Computed values

With r2SCAN, we obtain for NaAsTeO5 [P-1, #2] a field gradient Vzz (Na) of -0.74 ×10²¹ V/m², a field gradient's asymmetry (Na) of 0.91, a quadrupole coupling size (Na) of 1.87 MHz, a highest NQR line (Na) of 1.05 MHz, a field gradient Vzz (As) of -8.89 ×10²¹ V/m² and a field gradient's asymmetry (As) of 0.22.
Calculations on Cs2Ag2UTe4 [C2/m, #12] with r²SCAN+rVV10 yield a calculated band gap of 0.34 eV.